DFT results

[r2SCAN] monoclinic BiGaS₆Ti₂ [P2₁/m, no. 11]: d ln μ/d ln V of the magnetic moment μ = 0.23
[r2SCAN] tetragonal MgMnPd₆ [I4mm, no. 107]: d ln μ/d ln V of the magnetic moment μ = 0.24, bulk modulus of elasticity = 151 GPa